First-principles data

sapphire (aluminum oxide), C_Al center, charge +3, spin 1, about C1 symmetry, nucleus: Al with 6 O at 1.83 to 1.99 Å, 1.85 Å from the atom with the most spin / DD-PBE0 on HSE06 geometries (remark: the isotropic part lacks core polarization) / isotropic ²⁷Al hyperfine coupling a: -14.7 MHz / axial ²⁷Al hyperfine coupling b (A∥ = a + 2b): 0.66 MHz
wurtzite AlN (space group P63mc), Cl on N's site, charge -1, spin 1/2, about Cs symmetry, nucleus: Al with 4 N at 1.83 to 1.90 Å, 5.22 Å from the atom with the most spin, mean of 4 alike / PBEsol on HSE06 geometries (remark: the isotropic part lacks core polarization) / isotropic ²⁷Al hyperfine coupling a: 19.3 MHz / axial ²⁷Al hyperfine coupling b (A∥ = a + 2b): 0.81 MHz